DFT results

| Crystal | Space group | Functional | Result |
|---|---|---|---|
| FeS<sub>6</sub>F<sub>2</sub> | No. 2 | r2SCAN+rVV10 | distance to the next valence band of its spin 0.30 eV |
| Fe15Ge | Cmmm | r2SCAN | mean Bader basin volume (Fe) 11.6 Å³; mean Bader basin volume (Ge) 14.7 Å³ |